crystal, case, functional, remark, ΔE(upright or heaped − flat-lying) [eV]
Ti_4 cluster on β-Si3N4(10-10) with 4.5 NH2 and 4.5 NH groups per nm², unreacted with the surface, DFT-PBEsol, the same calculation in r2SCAN+rVV10 missed its lab check; may include a change of the surface itself; rests on an intact structure that is metastable against reacting with the surface; the flat form isn't level, 0.06
Mn_6 on clean TaC(100), unreacted with the surface, DFT-PBEsol, the same calculation in r2SCAN+rVV10 missed its lab check, 0.25
3-atom Cu cluster on TiN(111) capped by 1 ML NH occupying the N sites of the following layer, unreacted with the surface, r2SCAN+rVV10, this method missed its lab check; an idealized termination, -0.91
6-atom Nb nucleus on a Pt(111) substrate, unreacted with the surface, DFT-PBEsol, the same calculation in r2SCAN+rVV10 missed its lab check, 0.54